Simulation summary

triclinic Ga2Al2TeS3Se2 [P1] / HISS / E_mix (ref. GaAlS2Se and GaAlTe2Se, both Cm): 15.05 meV/atom